Calculated properties

LDA predicts that Be₄CsP₃ in P4/mmm, #123 (at 16 gigapascals) has a volume per atom of 13.3 Å³/atom.

LDA gives Ag₇Ir in Fm3̄m, #225 a volume per atom of 15.6 Å³/atom.

PBEsol predicts that ZnZr₂N in R3̄m, #166 has a volume per atom of 15.7 Å³/atom.

PBEsol gives ZnCdMg₂O₄ in Amm2, #38 a volume per atom of 12.8 Å³/atom.